{"compound": "ZnS", "space_group": "P3m1", "method": "r2SCAN meta-GGA", "lowest Γ-point phonon frequency excluding acoustic modes (imaginary reported as negative) [cm⁻¹]": 33.87, "average κ_L at room temperature [W/(m·K)]": 27.86, "300 K lattice thermal conductivity (LTC) transverse to the c axis [W/(m·K)]": 29.53, "lattice thermal conductivity in the c direction at room temperature [W/(m·K)]": 24.53, "direction-averaged lattice contribution to the thermal conductivity at room temperature with every element isotopically pure [W/(m·K)]": 30.27, "experimental value": "ZnS (phase not stated): thermal conductivity 27 W/(m K) (polycrystal, CVD, multispectral grade), thermal conductivity 0.26 W/(cm K) (300 K); ZnS (wurtzite, P63mc): thermal conductivity 27 W/(m K) (in the basal plane)"}
{"compound": "Zn4SSeTe2", "space_group": "Cm", "method": "Stillinger-Weber (force field)", "cell volume per atom [Å³/atom]": 24.9}
{"compound": "Al2SiSe", "space_group": "I-42d", "method": "r2SCAN meta-GGA", "crystal density [g/cc]": 2.853, "avg. NN distance r_NN [Å]": 2.447, "a-axis lattice constant [Å]": 5.703, "c lattice constant [Å]": 11.53, "⟨d⟩ from the Se site to its 4 NNs [Å]": 2.546}
{"compound": "Cu3Ga", "space_group": "Pm-3m", "method": "GGA-PBEsol", "density of states N(E) averaged over approximately E_F ± 0.2 eV [states/eV per atom]": 0.289, "average Fermi velocity [10⁵ m/s]": 10.78}
{"compound": "Y2CuIn", "space_group": "Fm-3m", "method": "GGA-PBEsol", "lowest Γ-point phonon frequency excluding acoustic modes (imaginary reported as negative) [cm⁻¹]": 41.74}
{"compound": "Pb2ZrHfO6", "space_group": "R3m", "method": "HSE06 hybrid DFT", "Θ_D (elastic) [K]": 366.2}
{"compound": "InAl2P3", "space_group": "P3m1", "method": "LDA (VWN)", "computed bandgap energy [eV]": 1.18}
{"compound": "Y6Zn3HgIn2", "space_group": "I4mm", "method": "PET-OMat-S (machine-learned potential)", "isotropic aggregate V_S [km/s]": 2.083, "Θ_D (elastic) [K]": 237.7}
{"compound": "ZrTiTa10", "space_group": "C2/m", "method": "r2SCAN meta-GGA", "density of states N(E) averaged over approximately E_F ± 0.4 eV [states/eV per atom]": 1.343, "Hill shear modulus [GPa]": 55.42, "Young's modulus (Voigt–Reuss–Hill average) [GPa]": 150.7, "highest Γ-point phonon frequency of the simulation cell [cm⁻¹]": 188.2, "ΔE_mix vs. Cmmm TiTa5 and Cmmm ZrTa5 [meV atom⁻¹]": 4.757, "Hill-averaged Poisson ratio": 0.359}
{"compound": "ZnInSn", "space_group": "P4/nmm", "method": "r2SCAN meta-GGA", "lowest Γ-point phonon frequency excluding acoustic modes (imaginary reported as negative) [cm⁻¹]": 14.18}
{"compound": "CdHg2ZnTe4", "space_group": "P-4m2", "system": "+2% biaxial strain in the (110) plane", "method": "r2SCAN meta-GGA", "lowest Γ-point phonon frequency excluding acoustic modes (imaginary reported as negative) [cm⁻¹]": 21.94}
{"compound": "NiAgCu3", "space_group": "Imm2", "system": "-3% biaxial strain in the (001) plane", "method": "HSE06 hybrid DFT", "cell volume per atom [Å³/atom]": 12.7}